{"formula": "wz-AlN with a cation-site Nd concentration of 33.3%", "case": "relaxed lattice parameters and positions (zero stress), one Al32Nd16N48 SQS, no configurational averaging", "xc": "DFT (LDA)", "remark": "the same calculation in r2SCAN+rVV10 missed its lab check", "optical permittivity perpendicular to c": 6.35, "optical permittivity along c": 6.30}
{"formula": "wz-Al0.83Sc0.17N with a cation-site Lu concentration of 16.7%", "case": "relaxed lattice parameters and positions (zero stress), one Al32Sc8Lu8N48 SQS, no configurational averaging", "xc": "DFT (PBEsol)", "remark": "the same calculation in r2SCAN+rVV10 missed its lab check", "optical permittivity perpendicular to c": 5.45, "optical permittivity along c": 5.71}
{"formula": "Mg and Ti co-doped wurtzite AlN (25% and 25% of cation sites, respectively)", "case": "relaxed lattice parameters and positions (zero stress), one Al24Mg12Ti12N48 SQS, no configurational averaging", "xc": "DFT (LDA)", "remark": "the same calculation in r2SCAN+rVV10 missed its lab check", "optical permittivity perpendicular to c": 5.69, "optical permittivity along c": 6.09}
{"formula": "wurtzite AlN with Li on 4.17% of the cation sites and P on 4.17% of the cation sites", "case": "stress-free, one quasi-random Al44Li2P2N48 cell", "xc": "hybrid DFT (HSE06)", "remark": "the same calculation in r2SCAN+rVV10 missed its lab check", "optical permittivity perpendicular to c": 4.15, "optical permittivity along c": 4.32}
{"formula": "wurtzite AlN with Mg on 25% of the cation sites and Ta on 12.5% of the cation sites", "case": "(0001) film at +1% biaxial strain, one quasi-random Al30Mg12Ta6N48 cell", "xc": "DFT (r2SCAN)", "remark": "the same calculation in r2SCAN+rVV10 missed its lab check", "optical permittivity perpendicular to c": 4.74, "optical permittivity along c": 5.09}
{"formula": "Mg and Nb co-doped wurtzite GaN (8.33% and 4.17% of cation sites, respectively)", "case": "relaxed lattice parameters and positions (zero stress), one Ga42Mg4Nb2N48 SQS, no configurational averaging", "xc": "DFT (LDA)", "remark": "the same calculation in r2SCAN+rVV10 missed its lab check", "optical permittivity perpendicular to c": 5.83, "optical permittivity along c": 6.04}
{"formula": "wz-Al0.67Sc0.33N with a cation-site B concentration of 8.33%", "case": "film orientation (0001), +3% biaxial strain, Al28Sc16B4N48 simulation cell, one quasi-random structure", "xc": "DFT (LDA)", "remark": "the same calculation in r2SCAN+rVV10 missed its lab check", "optical permittivity perpendicular to c": 5.63, "optical permittivity along c": 6.10}
{"formula": "B and Lu co-doped wurtzite AlN (8.33% and 8.33% of cation sites, respectively)", "case": "relaxed lattice parameters and positions (zero stress), one Al40B4Lu4N48 SQS, no configurational averaging", "xc": "DFT (PBEsol)", "remark": "the same calculation in r2SCAN+rVV10 missed its lab check", "optical permittivity perpendicular to c": 4.95, "optical permittivity along c": 5.11}
{"formula": "wz-Ga0.75Sc0.25N with a cation-site Lu concentration of 16.7%", "case": "relaxed lattice parameters and positions (zero stress), one Ga28Sc12Lu8N48 SQS, no configurational averaging", "xc": "DFT (PBEsol)", "remark": "the same calculation in r2SCAN+rVV10 missed its lab check", "optical permittivity perpendicular to c": 6.36, "optical permittivity along c": 6.60}
{"formula": "wurtzite GaN with Er on 4.17% of the cation sites", "case": "stress-free, one quasi-random Ga46Er2N48 cell", "xc": "DFT (LDA)", "remark": "the same calculation in r2SCAN+rVV10 missed its lab check", "optical permittivity perpendicular to c": 5.77, "optical permittivity along c": 5.93}
{"formula": "wz-Al0.67Sc0.33N with a cation-site Ga concentration of 8.33%", "case": "film orientation (0001), +3% biaxial strain, Al28Sc16Ga4N48 simulation cell, one quasi-random structure", "xc": "DFT (r2SCAN)", "remark": "the same calculation in r2SCAN+rVV10 missed its lab check", "optical permittivity perpendicular to c": 5.13, "optical permittivity along c": 5.43}
{"formula": "wurtzite Al0.67Sc0.33N with Si on 4.17% of the cation sites and C on 4.17% of the anion sites", "case": "stress-free, one quasi-random Al30Sc16Si2C2N46 cell", "xc": "DFT (LDA)", "remark": "the same calculation in r2SCAN+rVV10 missed its lab check", "optical permittivity perpendicular to c": 5.52, "optical permittivity along c": 5.88}
{"formula": "wz-Ga0.75Sc0.25N with a cation-site In concentration of 12.5%", "case": "relaxed lattice parameters and positions (zero stress), one Ga30Sc12In6N48 SQS, no configurational averaging", "xc": "DFT (PBEsol)", "remark": "the same calculation in r2SCAN+rVV10 missed its lab check", "optical permittivity perpendicular to c": 6.34, "optical permittivity along c": 6.57}
{"formula": "cation-deficient wurtzite Zn0.67Mg0.33O with 2.08% of cation sites vacant to compensate Hf on 2.08% of cation sites", "case": "relaxed lattice parameters and positions (zero stress), one Zn30Mg16HfO48 SQS, no configurational averaging", "xc": "r2SCAN+rVV10", "remark": "this method missed its lab check", "optical permittivity perpendicular to c": 3.63, "optical permittivity along c": 3.71}
{"formula": "cation-deficient wurtzite AlN with 2.08% of cation sites vacant to compensate Zr on 6.25% of cation sites", "case": "film orientation (0001), -3% biaxial strain, Al44Zr3N48 simulation cell, one quasi-random structure", "xc": "DFT (PBEsol)", "remark": "the same calculation in r2SCAN+rVV10 missed its lab check", "optical permittivity perpendicular to c": 4.80, "optical permittivity along c": 5.10}
{"formula": "wz-Ga0.75Sc0.25N with a cation-site La concentration of 8.33%", "case": "relaxed lattice parameters and positions (zero stress), one Ga32Sc12La4N48 SQS, no configurational averaging", "xc": "DFT (PBEsol)", "remark": "the same calculation in r2SCAN+rVV10 missed its lab check", "optical permittivity perpendicular to c": 6.62, "optical permittivity along c": 6.75}
{"formula": "wz-AlN with a cation-site Sc concentration of 12.5%", "case": "relaxed lattice parameters and positions (zero stress), one Al42Sc6N48 SQS, no configurational averaging", "xc": "DFT (r2SCAN)", "remark": "the same calculation in r2SCAN+rVV10 missed its lab check", "optical permittivity perpendicular to c": 4.48, "optical permittivity along c": 4.68}
{"formula": "wurtzite Al0.67Sc0.33N alloyed with Mg at 8.33% of the metal sites and O at 8.33% of the non-metal sites", "case": "relaxed lattice parameters and positions (zero stress), one Al28Sc16Mg4N44O4 SQS, no configurational averaging", "xc": "DFT (LDA)", "remark": "the same calculation in r2SCAN+rVV10 missed its lab check", "optical permittivity perpendicular to c": 5.25, "optical permittivity along c": 5.53}
{"formula": "wurtzite GaN with Mg on 12.5% of the cation sites and Ti on 12.5% of the cation sites", "case": "stress-free, one quasi-random Ga36Mg6Ti6N48 cell", "xc": "DFT (PBEsol)", "remark": "the same calculation in r2SCAN+rVV10 missed its lab check", "optical permittivity perpendicular to c": 6.21, "optical permittivity along c": 6.54}
{"formula": "wz-Al0.83Sc0.17N with a cation-site Y concentration of 8.33%", "case": "relaxed lattice parameters and positions (zero stress), one Al36Sc8Y4N48 SQS, no configurational averaging", "xc": "DFT (r2SCAN)", "remark": "the same calculation in r2SCAN+rVV10 missed its lab check", "optical permittivity perpendicular to c": 4.83, "optical permittivity along c": 5.02}
{"formula": "wurtzite AlN with Hf on 18.8% of the cation sites and compensating vacancies on 6.25% of the cation sites", "case": "stress-free, one quasi-random Al36Hf9N48 cell", "xc": "DFT (PBEsol)", "remark": "the same calculation in r2SCAN+rVV10 missed its lab check", "optical permittivity perpendicular to c": 5.21, "optical permittivity along c": 5.54}
{"formula": "wurtzite Al0.67Sc0.33N with La on 16.7% of the cation sites", "case": "(0001) film at +2% biaxial strain, one quasi-random Al24Sc16La8N48 cell", "xc": "DFT (LDA)", "remark": "the same calculation in r2SCAN+rVV10 missed its lab check", "optical permittivity perpendicular to c": 6.42, "optical permittivity along c": 6.64}
{"formula": "vacancy-compensated Mg-doped wurtzite Al0.75Sc0.25N (Mg on 6.25% of cation sites, vacancies on 2.08% of N sites)", "case": "relaxed lattice parameters and positions (zero stress), one Al33Sc12Mg3N47 SQS, no configurational averaging", "xc": "DFT (PBEsol)", "remark": "the same calculation in r2SCAN+rVV10 missed its lab check", "optical permittivity perpendicular to c": 5.32, "optical permittivity along c": 5.69}
{"formula": "Na and In co-doped wurtzite ZnO (8.33% and 8.33% of cation sites, respectively)", "case": "relaxed lattice parameters and positions (zero stress), one Zn40Na4In4O48 SQS, no configurational averaging", "xc": "DFT (r2SCAN)", "remark": "the same calculation in r2SCAN+rVV10 missed its lab check", "optical permittivity perpendicular to c": 4.43, "optical permittivity along c": 4.48}
{"formula": "wz-AlN with a cation-site Sb concentration of 8.33%", "case": "relaxed lattice parameters and positions (zero stress), one Al44Sb4N48 SQS, no configurational averaging", "xc": "DFT (PBEsol)", "remark": "the same calculation in r2SCAN+rVV10 missed its lab check", "optical permittivity perpendicular to c": 5.49, "optical permittivity along c": 5.72}
{"formula": "Mg and Si co-doped wurtzite AlN (8.33% and 8.33% of cation sites, respectively)", "case": "film orientation (0001), +3% biaxial strain, Al40Mg4Si4N48 simulation cell, one quasi-random structure", "xc": "DFT (r2SCAN)", "remark": "the same calculation in r2SCAN+rVV10 missed its lab check", "optical permittivity perpendicular to c": 4.30, "optical permittivity along c": 4.44}
{"formula": "wz-Al0.67Sc0.33N with a cation-site Y concentration of 16.7%", "case": "film orientation (0001), +1% biaxial strain, Al24Sc16Y8N48 simulation cell, one quasi-random structure", "xc": "DFT (PBEsol)", "remark": "the same calculation in r2SCAN+rVV10 missed its lab check", "optical permittivity perpendicular to c": 5.95, "optical permittivity along c": 6.29}
{"formula": "B and La co-doped wurtzite AlN (8.33% and 8.33% of cation sites, respectively)", "case": "relaxed lattice parameters and positions (zero stress), one Al40B4La4N48 SQS, no configurational averaging", "xc": "r2SCAN+rVV10", "remark": "this method missed its lab check", "optical permittivity perpendicular to c": 4.81, "optical permittivity along c": 4.87}
{"formula": "wz-AlN", "case": "film orientation (0001), biaxial strain ε = +2%", "xc": "DFT (r2SCAN)", "remark": "the same calculation in r2SCAN+rVV10 missed its lab check", "optical permittivity perpendicular to c": 4.24, "optical permittivity along c": 4.39}
{"formula": "wurtzite ZnO with Al on 12.5% of the cation sites and compensating vacancies on 6.25% of the cation sites", "case": "stress-free, one quasi-random Zn39Al6O48 cell", "xc": "DFT (r2SCAN)", "remark": "the same calculation in r2SCAN+rVV10 missed its lab check", "optical permittivity perpendicular to c": 3.86, "optical permittivity along c": 3.93}
{"formula": "wz-GaN with a cation-site In concentration of 16.7%", "case": "film orientation (0001), 0% biaxial strain, Ga40In8N48 simulation cell, one quasi-random structure", "xc": "DFT (PBEsol)", "remark": "the same calculation in r2SCAN+rVV10 missed its lab check", "optical permittivity perpendicular to c": 6.29, "optical permittivity along c": 6.50}
{"formula": "cation-deficient wurtzite AlN with 4.17% of cation sites vacant to compensate Zr on 12.5% of cation sites", "case": "relaxed lattice parameters and positions (zero stress), one Al40Zr6N48 SQS, no configurational averaging", "xc": "hybrid DFT (HSE06)", "remark": "the same calculation in r2SCAN+rVV10 missed its lab check", "optical permittivity perpendicular to c": 4.55, "optical permittivity along c": 4.72}